Simulation summary

Compound & Symmetry & Case & Method & Remark & Electron band mass [m_0] \\
\hline
Al2Ga6Te3Se3S2 & Pm & at 3 GPa & r²SCAN+D3(BJ) & - & 0.53 \\
LaTaO$_4$ (lanthanum tantalate) & No. 115 & - & GGA-PBEsol & doubtful & 0.84 \\
ordered In$_{0.5}$Al$_{0.5}$N & No. 156 & uniaxially strained by +1.5% along [0001] & PBE+D3(BJ) & - & 0.12 \\
ordered Sn$_{0.25}$Ge$_{0.25}$Si$_{0.5}$O$_2$ & No. 44 & +2% (001) biaxial strain, out-of-plane dimension fixed & GGA-PBEsol & - & 0.28 \\
ordered Mo$_{0.25}$W$_{0.75}$Te$_2$ & No. 44 & - & r²SCAN & doubtful & 0.46 \\
CsScMo$_2$O$_8$ (cesium scandium molybdate) & No. 164 & uniaxially strained by -1% along [1$\bar{1}$00] & GGA-PBE & - & 1.18 \\
BaSrTi2O6 & Fm-3m & +2.4% biaxial strain in the (001) plane & GGA-PBE & - & 0.60 \\
ordered Mg$_{0.5}$Zn$_{0.5}$HfO$_3$ & No. 146 & - & r²SCAN & - & 0.44 \\